Calculated properties

Calculations on an O atom (bonded to 3 In; 2.92 Å from the defect) at interstitial H (charge -1; as a hydroxyl; nearest metals In at 2.7 Å, In at 2.7 Å, In at 2.7 Å, In at 2.8 Å and Ga at 3.1 Å) in amorphous In-Ga-Zn-O (In:Ga:Zn = 3:1:1) with r2SCAN (remark: not checked against measurements; a learned potential made the glass; metals trap two of the electrons, and in HSE06 such forms are almost never as stable as charge +1; includes a lasting rearrangement of the glass; without the cell's charged background, about 0.2 eV higher per unit of positive charge; with the core hole its sign may differ) yield an O 1s BE shift (initial state only) vs. mean O BE of the defect-free film of -0.06 eV and an initial-state chemical shift of the O 1s XPS binding energy from the same atom's defect-free value of -0.02 eV.
With r²SCAN+rVV10, we obtain for a free-standing (111) film of 5 cation layers cut from cubic (fluorite, Fm-3m) CeO2 (with 3 × (O replaced by NH) on each face per 51 Å² cell) (remark: not checked against measurements; sensitive to the arrangement of H; the k-mesh can miss a band edge) an ionisation energy (mean of both faces) of 5.18 eV, a mean electron affinity of the two faces of 3.57 eV and a calculated energy gap (counting any surface states) of 1.61 eV.
With PBE0-D3(BJ)//ωB97X-D3(BJ), we obtain for the pre-reaction complex of the gas-phase protolysis VCl4 + (CH3)2NNH2 → V(CH3N(CH3)NH)Cl3 + HCl (total electron spin 1/2) (remark: not checked against measurements) an enthalpy relative to the separated reactants at 298 K of -74.7 kJ/mol.
Calculations on an ordered monolayer of the thiol C6H6S (R-SH → RS* + H*, R = phenyl, H* on a surface anion) on TiO2(101) (anatase, clean surface) (grafting density 5.17 molecules/nm², 2 per simulation cell) with optB88-vdW on rev-vdW-DF2 geometries (remark: not checked against measurements; not every molecule is bonded to the surface; protons moved, so the layer isn't quite the equation's product) yield a ΔE_rxn per molecule (vs uncoated surface + gas, negative if favourable) of -0.96 eV.